I4/mmm In(101) on P-3m1 MgCl2(0001) by r2SCAN+rVV10 with HSE06 band edges (remark: this method failed a lab check: a barrier's change between two metals on one substrate) => electron barrier height 1.69 eV, hole barrier height 5.31 eV
Fm-3m Ac(111) on R-3m KNdTe2(0001) by r2SCAN+rVV10 with HSE06 band edges (remark: this method failed a lab check: a barrier's change between two metals on one substrate; 4f levels left out) => electron barrier height 0.505 eV, hole barrier height 1.08 eV
RuO2(100) (P42/mnm)/ZnSb2O6(100) (P42/mnm) stack by r2SCAN+rVV10 with HSE06 band edges (remark: this method failed a lab check: a barrier's change between two metals on one substrate) => electron barrier height 0.427 eV, hole barrier height 2.38 eV
HoTl(100) (Pm-3m)/KF(100) (Fm-3m) stack by r2SCAN+rVV10 with HSE06 band edges (remark: this method failed a lab check: a barrier's change between two metals on one substrate; 4f levels left out) => electron barrier height 0.299 eV, hole barrier height 8.10 eV